oxygen interstitial close to the amorphous HfO2/amorphous InGa3Zn2O8 interface, 6.3 Å into the amorphous InGa3Zn2O8 from interface 1, bonded to 1 Ga + 1 O at charge +1, bonded to 1 Ga + 1 In + 2 Zn at charge -2; TASK (remark: one site in one model; not converged with the cell's size; the same calculation in HSE06 missed its lab check); E(0/-2) − E_V, with E_V of amorphous InGa3Zn2O8: 1.01 eV
gallium interstitial close to the amorphous Al2O3/amorphous InGa3Zn2O8 interface, in a-InGa3Zn2O8, 1.8 Å from interface 1, nearest neighbours 4 O (q = +3) and 3 O + 1 Zn (q = +1); r2SCAN meta-GGA (remark: one site in one model; a metastable level in HSE06; the glass itself may hold the carrier; includes a wider rearrangement of the stack; not converged with the cell's size; the same calculation in HSE06 missed its lab check); E(+2/+1) − E_V, with E_V of amorphous InGa3Zn2O8: 1.37 eV